When the reaction PH3(g) → PH2* + H* (dissociative adsorption) at the two atoms of the upper terrace's last dimer (bare Si and bare Si) on H-covered Si(001)-(2×1) with rebonded SB step edges, apart from the reacting sites (periodic surface cell, 4.73 nm²) is calculated with HSE06-D3(BJ)//r²SCAN+rVV10 with a ωB97M-V cluster correction (remark: r2SCAN+rVV10 missed its lab check on barriers), the activation energy from the adsorbed state is 0.78 eV, the ΔETS with reactants at infinite separation as reference is -0.16 eV and the energy barrier of the reverse step is 2.29 eV. When the reaction O-H* + SiHCl3 → O-SiHCl2* + HCl on methylated amorphous SiO2 (a model of SiOCH), with 2.8 Si-CH3 and 1.4 OH per nm² (1.45 nm² cell) is calculated with optB88-vdW//r²SCAN+rVV10 (remark: r2SCAN+rVV10 missed its lab check on barriers; a higher saddle may lie on the way; one patch of a glass that a learned potential made; the slab may have a lower form), the activation barrier from the adsorbed state is 0.96 eV and the ΔE‡ relative to the separated reactants is 0.31 eV.